Computed values

isolated neutral Cd–Os atom pair, lowest electronic state found | scalar-relativistic r2SCAN | highest occupied orbital energy (0.9 Å apart): -5.20 eV | highest occupied orbital energy (1 Å apart): -5.20 eV | highest occupied orbital energy (1.1 Å apart): -5.23 eV | highest occupied orbital energy (1.2 Å apart): -4.57 eV | highest occupied orbital energy (1.3 Å apart): -4.52 eV | highest occupied orbital energy (1.4 Å apart): -4.60 eV
hydroxylated m-ZrO2(-111) with 4.5 bridging OH/nm², reaction O-H* + Si(nPr)(OMe)3 → O-Si(nPr)(OMe)2* + MeOH (Si(nPr)(OMe)3 = trimethoxy(propyl)silane), 1.33 nm² cell | r2SCAN+rVV10 (remark: this method missed its lab check on barriers; includes a rearrangement of the surface) | activation barrier (from the adsorbed state): 0.53 eV
the reaction Ru(EtCp)(dmpd)* → Ru(dmpd)* + (EtCp)* on Ru(0001) precovered with 10.1 H per nm², 1.59 nm² cell, dmpd: 2,4-dimethylpentadienyl | harmonic transition-state theory on rev-vdW-DF2 (remark: this method missed its lab check on clean surfaces' barriers; the layer rearranges into a higher form than its reference, and a lower one may exist; the search may have missed a lower arrangement of the layer; DFT didn't follow the whole path; the saddle is mainly another motion than the bond's breaking; may be too fast, as any rise to the separated fragments isn't counted) | log10 of the forward rate constant in s⁻¹ (200 °C): -2.5 | log10 of the forward rate constant in s⁻¹ (300 °C): 0.2 | log10 of the forward rate constant in s⁻¹ (400 °C): 2.1
Cl-doped Σ9 (114)[1-10] symmetric tilt grain boundary of fcc Cu, substituting for Cu on the boundary plane, one solute atom per 1.08 nm² | r²SCAN (remark: this method missed its lab check) | segregation energy from a substitutional site in bulk Cu (negative if bound): -0.31 eV
V2H (C2/m) | r2SCAN+rVV10//rev-vdW-DF2 (remark: not checked against measurements) | harmonic enthalpy of formation at 298 K (from solid V and H2 gas at 1 bar): -0.191 eV/atom
wurtzite AlN with Gd on 16.7% of the cation sites, (0001) film at -3% biaxial strain, one quasi-random Al40Gd8N48 cell, single domain | r2SCAN+rVV10 (remark: not checked against measurements) | elastic constant C11: 345 GPa | elastic constant C12: 169 GPa | elastic constant C13: 124 GPa | elastic constant C33: 357 GPa | elastic constant C44: 76 GPa
non-crystalline Al2O3 with 7.2 surface OH groups per square nanometer, reaction O-H* + Ru(cymene)(chd) → O-Ru(chd)(cymene·H)* (Ru(cymene)(chd) = (1,3-cyclohexadiene)(p-cymene)ruthenium), 1.11 nm² cell | rev-vdW-DF2//r2SCAN+rVV10 (remark: r2SCAN+rVV10 missed its lab check on barriers; a lower path may exist; an approximate top, which may be no true saddle; crowded by its periodic images; one patch of a glass that a learned potential made; the slab has a lower form) | transition-state energy (relative to the separated reactants): 0.91 eV
methyl-terminated amorphous SiO2 with residual OH (2.8 Si-CH3 and 1.4 OH per nm²), a model of SiOCH, reaction O-H* + AlHMe2 → O-AlHMe* + CH4 (AlHMe2 = hydridodimethylaluminium), 1.45 nm² cell, gas at 10 Pa | transition-state theory on rev-vdW-DF2//r2SCAN+rVV10 (remark: this method missed its lab check on sticking probabilities; one patch of a glass that a learned potential made; the slab may have a lower form; with estimated vibrations) | log10 of the net rate per site in s⁻¹, ignoring competing reactions (150 °C): 4.4 | log10 of the net rate per site in s⁻¹, ignoring competing reactions (250 °C): 3.8 | log10 of the net rate per site in s⁻¹, ignoring competing reactions (350 °C): 3.1 | log10 of the net rate per site in s⁻¹, ignoring competing reactions (450 °C): 2.6
an intermediate of the gas-phase ligand exchange Ga(C2H5)3 + BH3 → GaH(C2H5)2 + BH2CH2CH3, singlet, with both the old and the new bonds | ωB97M-V//ωB97X-D3(BJ) (remark: not checked against measurements) | enthalpy at 298 K relative to the separated reactants: -117.5 kJ/mol
IrH(PF3)2* → IrH(PF3)* + PF3* on Si-terminated IrSi(011) (lattice parameters b < a < c) | RPBE//rev-vdW-DF2 (remark: this method puts whole depositions too far uphill) | reaction energy (each species adsorbed separately): 0.27 eV
gas-phase dissociative ionization e⁻ + Rh(hfac)(CO)2 → Rh(CO)2⁺ + hfac + 2 e⁻, hfac: hexafluoroacetylacetonato | ωB97M-V//ωB97X-D3(BJ) (remark: not checked against measurements; a ground state's spin is unsure) | thermochemical threshold energy at 0 K: 12.05 eV
4-atom W cluster on the bare MgO(100) surface, unreacted with the surface | HSE06+D3(BJ)//r2SCAN+rVV10 (remark: the same calculation in r2SCAN+rVV10 missed its lab check; the program warned about an electronic state; the flat form isn't level) | energy of the heaped or upright form less the flat-lying form: 0.70 eV